Computed values

## BaO<sub>6</sub>SrZr<sub>2</sub> (P4/mmm)
MACE-MPA-0 (machine-learned potential) results
formation energy: -3.36 eV per atom

## MoO<sub>6</sub>Pb<sub>2</sub>Ti (Fm-3m)
DFT-LDA results
remark: doubtful: it includes the strain energy of another functional's geometry
formation energy: -2.24 eV per atom

## Fe<sub>5</sub>Ge<sub>2</sub>HfSn<sub>2</sub> (Cm)
MACE-MPA-0 (machine-learned potential) results
formation energy: -0.05 eV per atom

## Sb<sub>2</sub>SnTe<sub>4</sub> (I-4m2)
DFT (PBEsol) results
formation energy: -0.07 eV per atom
measured: Sb2SnTe4 (R-3m): formation enthalpy -140.4 kJ/mol (298 K, EMF)

## CoPdPtRu (Pmmm)
DFT-LDA results
remark: doubtful: it includes the strain energy of another functional's geometry
formation energy: 0.22 eV per atom

## KEuHfMoO6 (F-43m)
LAK results
remark: doubtful: it includes the strain energy of another functional's geometry
formation energy: -2.98 eV per atom

## AlB<sub>3</sub>N<sub>4</sub> (Imm2)
PET-OMat-S+D3(BJ) (machine-learned potential) results
formation energy: -0.89 eV per atom

## Eu5AgSn3 (P63/mcm)
PBE+U results
formation energy: -0.51 eV per atom